crystal & space group & system & functional & remark & result \\
\hline
LaZnSn & P6$_3$/mmc & mobile holes (h⁺) & HSE06 + spin-orbit coupling & - & thermopower at 600 K for a doping level of 1e+18 cm⁻³ -30 μV/K; thermopower at 600 K for a doping level of 1e+19 cm⁻³ -30 μV/K; thermopower at 600 K for a doping level of 1e+20 cm⁻³ -30 μV/K; thermopower at 600 K for a doping level of 1e+21 cm⁻³ 6 μV/K \\
BaBi$_2$O$_5$ & Cmcm & conduction electrons & HSE06 + spin-orbit coupling & - & thermopower at 600 K for a doping level of 1e+18 cm⁻³ -9 μV/K; thermopower at 600 K for a doping level of 1e+19 cm⁻³ -21 μV/K; thermopower at 600 K for a doping level of 1e+20 cm⁻³ -87 μV/K; thermopower at 600 K for a doping level of 1e+21 cm⁻³ -34 μV/K \\
SrSnOTe & Pnma & mobile holes (h⁺) & HSE06 + spin-orbit coupling & - & thermopower at 600 K for a doping level of 1e+18 cm⁻³ 554 μV/K; thermopower at 600 K for a doping level of 1e+19 cm⁻³ 356 μV/K; thermopower at 600 K for a doping level of 1e+20 cm⁻³ 170 μV/K; thermopower at 600 K for a doping level of 1e+21 cm⁻³ 44 μV/K \\
Sr$_2$ScNbO$_6$ & C2/m & mobile holes (h⁺) & HSE06 + spin-orbit coupling & - & thermopower at 600 K for a doping level of 1e+18 cm⁻³ 801 μV/K; thermopower at 600 K for a doping level of 1e+19 cm⁻³ 603 μV/K; thermopower at 600 K for a doping level of 1e+20 cm⁻³ 406 μV/K; thermopower at 600 K for a doping level of 1e+21 cm⁻³ 216 μV/K \\
C2H6N4NaO4P & C2/c & electrons & r²SCAN + spin-orbit coupling & - & thermopower at 600 K for a doping level of 1e+18 cm⁻³ -664 μV/K; thermopower at 600 K for a doping level of 1e+19 cm⁻³ -466 μV/K; thermopower at 600 K for a doping level of 1e+20 cm⁻³ -270 μV/K; thermopower at 600 K for a doping level of 1e+21 cm⁻³ -90 μV/K \\
ZnGa$_3$ON$_3$ & P1 & conduction electrons & HSE06 + spin-orbit coupling & - & thermopower at 600 K for a doping level of 1e+18 cm⁻³ -385 μV/K; thermopower at 600 K for a doping level of 1e+19 cm⁻³ -197 μV/K; thermopower at 600 K for a doping level of 1e+20 cm⁻³ -63 μV/K \\
BaBi$_2$O$_6$ & Fddd & conduction electrons & HSE06 + spin-orbit coupling & - & thermopower at 600 K for a doping level of 1e+18 cm⁻³ -483 μV/K; thermopower at 600 K for a doping level of 1e+19 cm⁻³ -288 μV/K; thermopower at 600 K for a doping level of 1e+20 cm⁻³ -118 μV/K \\
LiSr$_3$SbO$_6$ & R$\bar{3}$c & mobile holes (h⁺) & r²SCAN + spin-orbit coupling & - & thermopower at 600 K for a doping level of 1e+18 cm⁻³ 784 μV/K; thermopower at 600 K for a doping level of 1e+19 cm⁻³ 586 μV/K; thermopower at 600 K for a doping level of 1e+20 cm⁻³ 388 μV/K; thermopower at 600 K for a doping level of 1e+21 cm⁻³ 196 μV/K \\
antiperovskite Sr$_3$BiN & - & mobile holes (h⁺) & HSE06 + spin-orbit coupling & - & thermopower at 600 K for a doping level of 1e+18 cm⁻³ 411 μV/K; thermopower at 600 K for a doping level of 1e+19 cm⁻³ 225 μV/K; thermopower at 600 K for a doping level of 1e+20 cm⁻³ 87 μV/K \\
DyAuGe & P63mc & holes & DFT-HSE06 & - & thermopower at 600 K for a doping level of 1e+18 cm⁻³ -26 μV/K; thermopower at 600 K for a doping level of 1e+19 cm⁻³ -25 μV/K; thermopower at 600 K for a doping level of 1e+20 cm⁻³ -9 μV/K \\
BaGa4O7 & C2/c & electrons & r²SCAN + spin-orbit coupling & - & thermopower at 600 K for a doping level of 1e+18 cm⁻³ -458 μV/K; thermopower at 600 K for a doping level of 1e+19 cm⁻³ -264 μV/K; thermopower at 600 K for a doping level of 1e+20 cm⁻³ -100 μV/K \\
Y4N2Se2S & C2/m & holes & HSE06 + spin-orbit coupling & - & thermopower at 600 K for a doping level of 1e+18 cm⁻³ 624 μV/K; thermopower at 600 K for a doping level of 1e+19 cm⁻³ 426 μV/K; thermopower at 600 K for a doping level of 1e+20 cm⁻³ 236 μV/K; thermopower at 600 K for a doping level of 1e+21 cm⁻³ 99 μV/K \\
cotunnite (lead chloride) & Pnma & mobile holes (h⁺) & HSE06 + spin-orbit coupling & - & thermopower at 600 K for a doping level of 1e+18 cm⁻³ 758 μV/K; thermopower at 600 K for a doping level of 1e+19 cm⁻³ 560 μV/K; thermopower at 600 K for a doping level of 1e+20 cm⁻³ 364 μV/K; thermopower at 600 K for a doping level of 1e+21 cm⁻³ 180 μV/K \\
half-Heusler MgCuSb & F-43m & electrons & HSE06 + spin-orbit coupling & - & thermopower at 600 K for a doping level of 1e+18 cm⁻³ -1 μV/K; thermopower at 600 K for a doping level of 1e+19 cm⁻³ -1 μV/K; thermopower at 600 K for a doping level of 1e+20 cm⁻³ -4 μV/K; thermopower at 600 K for a doping level of 1e+21 cm⁻³ -21 μV/K \\
Al$_2$GeO & I$\bar{4}$2d & mobile holes (h⁺) & r²SCAN + spin-orbit coupling & The undoped crystal's own electrons and holes change the coefficient by 10 μV/K or more up to 10²⁰ per cm³ at 300 K, up to 10²¹ at 600 K and up to 10²¹ at 900 K, and the second set's often at heavier doping and lower temperature too. Those values hang on the overlap, and on giving electrons and holes the same relaxation time. r2SCAN can close a real gap. HSE06 gives these bands no gap & thermopower at 600 K for a doping level of 1e+18 cm⁻³ 16 μV/K; thermopower at 600 K for a doping level of 1e+19 cm⁻³ 16 μV/K; thermopower at 600 K for a doping level of 1e+20 cm⁻³ 22 μV/K; thermopower at 600 K for a doping level of 1e+21 cm⁻³ 40 μV/K \\
4H-cadmium bromide & - & mobile holes (h⁺) & r²SCAN + spin-orbit coupling & - & thermopower at 600 K for a doping level of 1e+18 cm⁻³ 782 μV/K; thermopower at 600 K for a doping level of 1e+19 cm⁻³ 584 μV/K; thermopower at 600 K for a doping level of 1e+20 cm⁻³ 386 μV/K; thermopower at 600 K for a doping level of 1e+21 cm⁻³ 196 μV/K \\